Simulation summary

| formula | space group | method | largest atomic moment [μB] | magnetisation [T] | size of the spin polarisation at Fermi level [%] | lead of parallel spins over the best other order [meV per magnetic atom] |
|---|---|---|---|---|---|---|
| Mn2Co21B6 | Fm-3m | r2SCAN | 3.46 | 1.50 | 49 | 22 |